Simulation summary

Crystal & Space group & System & Method & Remark & Result \\
\hline
ZnO & - & lead-for-zinc substitution, +1 charge state, S = 1/2, near-C3v symmetry & PBEsol on HSE06 geometries & - & total spin population on the O atoms 0.75 electrons; total spin population on the Pb atoms 0.18 electrons; total spin population on the Zn atoms 0.06 electrons \\
monoclinic ZrO2 & P21/c & Ru on Zr's site, charge 0, spin 1, about C1 symmetry & r2SCAN on HSE06 geometries & - & total spin population on the O atoms 0.44 electrons; total spin population on the Ru atoms 1.52 electrons; total spin population on the Zr atoms 0.03 electrons \\
zircon (ZrSiO$_{4}$) & - & oxygen divacancy ($\mathrm{V_{O}}$–$\mathrm{V_{O}}$), spin-1/2 center with charge -1 and roughly C2 symmetry & r2SCAN on HSE06 geometries & this charge is never the stable one & total spin population on the O atoms 0.21 electrons; total spin population on the Si atoms 0.04 electrons; total spin population on the Zr atoms 0.75 electrons \\